ScTi2NbN4 (space group #10); r2SCAN; orbital-resolved DOS at EF for Sc 3d (eV⁻¹ per Sc atom): 0.24; orbital-resolved DOS at EF for Ti 3d (eV⁻¹ per Ti atom): 0.76; orbital-resolved DOS at EF for Nb 4d (eV⁻¹ per Nb atom): 0.78; orbital-resolved DOS at EF for N 2p (eV⁻¹ per N atom): 0.11
Nb4Ni2N (space group #227); r2SCAN; orbital-resolved DOS at EF for Nb 4d (eV⁻¹ per Nb atom): 0.59; orbital-resolved DOS at EF for Ni 3d (eV⁻¹ per Ni atom): 0.65; orbital-resolved DOS at EF for N 2p (eV⁻¹ per N atom): 0.058
Sc2AgIn (space group #123); r2SCAN; orbital-resolved DOS at EF for Sc 3d (eV⁻¹ per Sc atom): 1.18; orbital-resolved DOS at EF for Ag 4d (eV⁻¹ per Ag atom): 0.088; orbital-resolved DOS at EF for In 5s (eV⁻¹ per In atom): 0.017; orbital-resolved DOS at EF for In 5p (eV⁻¹ per In atom): 0.27
Zn2In2Ga15 (space group #166); r2SCAN; orbital-resolved DOS at EF for Zn 3d (eV⁻¹ per Zn atom): 0.011; orbital-resolved DOS at EF for In 5s (eV⁻¹ per In atom): 0.14; orbital-resolved DOS at EF for In 5p (eV⁻¹ per In atom): 0.30; orbital-resolved DOS at EF for Ga 4s (eV⁻¹ per Ga atom): 0.094; orbital-resolved DOS at EF for Ga 4p (eV⁻¹ per Ga atom): 0.32